A (11-20) slab of TlBr (thallous bromide) (P6_3/mmc, hexagonal) (11.2 Å film) was studied in r2SCAN+rVV10+SOC, where its surface energy equals 0.2 J/m2.
the GaCuV2 (010) surface (P2_1/m, monoclinic) (4.7 Å film) was studied in DFT (PBEsol), where its surface energy equals 2.2 J/m2.
the Al4AgYGe2 (11-20) surface (R-3m, rhombohedral) (4.2 Å film) was studied in DFT (PBEsol), where its surface energy equals 1.1 J/m2.
Within SevenNet-0 (machine-learned potential), the (111) surface of Cs2CeI6 (Fm-3m) (6.8 Å film) is found to have a surface energy of 0.0 J/m2.
the Zn4CdS2Te3 (11-20) surface (R3m, rhombohedral) (6.2 Å film) was studied in HISS+SOC (remark: doubtful: it includes the strain energy of another functional's geometry), where its surface energy equals 0.3 J/m2.
Within hybrid DFT (HSE06), the Bi2Co2TaSc (100) surface (Pmn2_1, orthorhombic) (8.6 Å film) is found to have a surface energy of 1.6 J/m2.
Within SevenNet-0 (machine-learned potential), the GaCu2Zr (110) surface (Fm-3m, cubic) (8.7 Å film) is found to have a surface energy of 1.2 J/m2.
Within BEEF-vdW, the NbNaK2O4 (100) surface (I-4, tetragonal) (14.3 Å film) (remark: doubtful: it includes the strain energy of another functional's geometry) is found to have a surface energy of 0.5 J/m2.
Within PET-OMAD-S (machine-learned potential), the Hg3CdMgTe5 (010) surface (Imm2, orthorhombic) (4.6 Å film) is found to have a surface energy of 0.2 J/m2.
the RbCl2F (010) surface (Cm, monoclinic) (4.6 Å film) was studied in DFT (PBEsol), where its surface energy equals 0.1 J/m2.
Within DFT (r2SCAN), the SnInPd3 (100) surface (C2/m, monoclinic) (19.4 Å film) is found to have a surface energy of 0.9 J/m2.
the Cu2SiSe4 (101) surface (I-42m, tetragonal) (4.7 Å film) was studied in PET-OMat-S (machine-learned potential), where its surface energy equals 0.2 J/m2.
the MoHfSi (10-10) surface (P-62m, hexagonal) (12.1 Å film) was studied in HSEsol (remark: doubtful: it includes the strain energy of another functional's geometry), where its surface energy equals 2.7 J/m2.
the TiTl2LiCl6 (10-10) surface (R-3, rhombohedral) (6.0 Å film) was studied in DFT (PBEsol), where its surface energy equals 0.2 J/m2.
the Mo5W2 (101) surface (I4/mmm, tetragonal) (9.3 Å film) was studied in r2SCAN+SOC, where its surface energy equals 3.7 J/m2.
Measurements on Ni (Fm-3m) find a mean surface energy of 1.86 J/m² (in ultra high vacuum or helium). Within DFT (PBEsol), a (311) slab of Ni (nickel) (Fm-3m, cubic) (11.5 Å film) is found to have a surface energy of 2.7 J/m2.